## BaNi2As2 in C2/m
DFT (PBEsol) results
formation energy from the elements: -0.7 eV atom⁻¹

## 1T-Se₂Ti, sheet, layer count 4
DFT-LDA results
WF: 5.6 eV